Computed values

compound; space group; case; functional; result
Ga3AlSb4; P-43m; (100) surface; r²SCAN; surface energy per unit area 0.74 J m-2
AlGa2Te3; C2/m, no. 12; -; r2SCAN+D4; calculated bandgap energy 1.59 eV